{"compound": "Ti(NH2)F3 adsorbed on N/Ti-terminated TiN(100)", "method": "rev-vdW-DF2", "d_N–H of the adsorbed species [Å]": 1.02}
{"compound": "Hf(HBr)(NH) on the Hf/N-terminated (100) surface of HfN", "method": "rev-vdW-DF2", "remark": "the program warned about an electronic state; a pose with a barely broken bond is lower; some starts fell apart, so it may be short-lived", "d_N–H of the adsorbed species [Å]": 1.02}
{"compound": "adsorbed CH2NH on Si-terminated C54-TiSi2(111)", "method": "rev-vdW-DF2", "d_N–H of the adsorbed species [Å]": 1.02}